According to DFT-PBEsol, the (11-20) surface of GeSb2Se4 (space group R-3m) (3.9 Å film) has a surface energy σ of 0.06 J m⁻².
According to DFT-PBEsol, As2GaIn2Sb (space group #44) has a cell volume per atom of 29.0 Å3/atom.
According to PBE+D3(BJ), Ga6S5Se (space group #8) has a calculated direct band gap of 1.298 eV.
According to DFT-PBE, a (100) film of MnVO4 (about 10 Å thick ({110} on the underlying tetragonal axes), with Se for the outermost O) has a mean nearest-neighbor separation of 1.942 angstrom, a z_max − z_min of the atomic positions of 10.60 angstrom and a d_NN between a substituted site and the rest of the film of 2.472 angstrom.
According to LAK, the Al3AsNP (010) surface (space group #44) (7.4 Å film) (remark: doubtful: it includes the strain energy of another functional's geometry) has a surface energy σ of 0.80 J m⁻².
At the PET-OMat-S (machine-learned potential) level, Nb2AsP (space group Cm) shows an incompressibility of 172 GPa.
According to DFT-HSE06, the BiN3Sc2 (010) surface (space group #71) (7.2 Å film) has an ionization energy of 3.72 eV.
According to DFT-PBEsol, the GaMnNi2 (100) surface (space group #139) (5.6 Å film) has a mean nearest-neighbor separation of 2.440 angstrom, a slab thickness d between the centres of the outermost atoms of 3.951 angstrom and a shortest interatomic contact of 2.361 angstrom.
At the DFT-r2SCAN level, W2CrReO12 (space group I4/mmm) shows a near-Fermi-level density of states (DOS, window half-width ≈ 0.4 eV) of 0.219 states/eV per atom.
At the DFT-PBE level, Au substituting for Ni in RuNiAl2 (space group Fm-3m) (1 in 8) shows an a-axis lattice constant of 5.934 angstrom, an average bond length at the dopant site (8 nearest neighbors) of 2.656 angstrom and a change in cell volume per atom of 1.841 %.
At the DFT-PBE level, palladium on the silver site (Pd_{Ag}) in AgLi3 (space group #194) (25% Pd) shows a near-Fermi-level density of states (DOS, window half-width ≈ 0.4 eV) of 0.352 states/eV per atom.
According to DFT-PBEsol, a neutral indium-on-aluminum antisite (In_{Al}) (site 1 of 2) in Al2GaIn2N5 (space group #160) (30-atom cell, from the pure elements) has a defect formation enthalpy ΔH_f of 2.69 eV.
According to SevenNet-l3i5 (machine-learned potential), the Al2AsGa3P4 (100) surface (space group #44) (3.9 Å film) has a surface energy σ of 0.62 J m⁻².
According to DFT-r2SCAN, the Fe2Ni (010) surface (space group #71) (8.4 Å film) has a net spin moment of 2.15 Bohr magnetons per atom.
At the MACE-MPA-0 (machine-learned potential) level, CN2Zr3 (space group #182) shows an arithmetic mean of the Voigt and Reuss shear moduli of 139.3 GPa, a VRH-averaged elastic modulus E of 344.9 GPa, a maximum phonon frequency at Γ (simulation cell) of 626.6 cm⁻¹ and an excess enthalpy over a mechanical mixture of P63/mmc ZrN and P63/mmc ZrC of -47.58 meV per atom.
At the PET-OMat-S (machine-learned potential) level, a neutral vacancy on the arsenic sublattice (V_{As}) (site 2 of 2) in As6In7P (space group #146) (28-atom cell, from the pure elements) shows a defect formation enthalpy ΔH_f of 2.17 eV.